Within r2SCAN, intermetallic Sc2RuNi [P4/mmm] (remark: without LO-TO splitting) is found to have a maximum zone-center phonon frequency (no LO-TO splitting) of 330 1/cm.
Within r2SCAN+rVV10, SrCaIr2Fe2Si4 [C222] (with the lattice vectors of SrCaIr2Fe2Ge4) is found to have a DOS near E_F (about ±0.2 eV) of 0.616 states/eV per atom.
Within SevenNet-0 (machine-learned potential), Ba2CdH6 (barium cadmium hydride) [P-3m1] is found to have a volume per atom of 15 Å³/atom.
Sc2ZrN3 (scandium zirconium nitride) [Immm] was studied in HSE06, where its θ_D from elastic constants equals 844.4 K.